We ran PBE on the (0001) surface of magnesium copper oxide (MgCuO₃) (space group No. 148) (9.1 Å thick film) and found that its surface energy is 0.67 J/m2.
When the (010) surface of CdZnSe2 (space group Cm) (10.3 Å film) is calculated with PBE (remark: doubtful: it includes the strain energy of another functional's geometry), the surface energy is 0.22 J/m2.